Calculated properties

According to LDA, TaHfSe$_4$ [P-3m1] (remark: doubtful: it includes the strain energy of another functional's geometry) has an enthalpy of formation of -1.03 eV/atom.
According to MACE-MPA-0 (machine-learned potential), La4PTe2S [P2/m] has an enthalpy of formation of -1.80 eV/atom.
At the PBEsol level, Al$_2$TaTi$_3$N$_2$ [P-3m1] (P-3m1-ordered, unlike-pair fraction 17%) shows an enthalpy of formation of -1.19 eV/atom.
According to SevenNet-0 (machine-learned potential), AuLaOS [Cmme] has an enthalpy of formation of -2.00 eV/atom.